Calculations on Sc2ZrGa9 (space group P4/mmm) with SG4 yield a density of states within about 0.4 eV of the Fermi level of 0.361 states/eV per atom.

Calculations on TaTeSe3 (space group Ama2) with MACE-MPA-0 (machine-learned potential) yield a bulk modulus of 31 GPa.

With PBEsol, we obtain for a V_Pt[0] center (site 3 of 4) in YZr2Pt9 (space group P4/mmm) (24 atoms per supercell) a density of states within about 0.4 eV of the Fermi level of 0.370 states/eV per atom.

Calculations on a Lu_Mo center in α-MoB2 (space group P6/mmm) (doped with 25% lutetium) with r2SCAN yield a lattice constant a of 3.065 Å, a lattice constant c of 3.368 Å, a mean distance from the doped site to its 12 nearest neighbours of 2.454 Å and a change in volume per atom of 4.648 %.

With PBEsol, we obtain for CrV2MoN4 (space group P3m1) a lattice constant a of 2.729 Å, a lattice constant c of 10.66 Å, a density of 7.391 g/cm³, a mean distance to the nearest neighbour of 2.040 Å and a shortest distance between two atoms of 2.000 Å.

Calculations on SnSi4Ge4C (space group Cm) with MACE-MPA-0 (machine-learned potential) yield a volume of 20.3 Å³ per atom.

Calculations on the (10-10) surface of Sc6IrAs2 (space group P-62m) (12.6 Å film) with HSE12s yield a density of states within about 0.2 eV of the Fermi level of 0.751 states/eV per atom.

Calculations on Ca4Cu2S5O (space group C2/m) with PBEsol yield a formation energy of -1.55 eV per atom.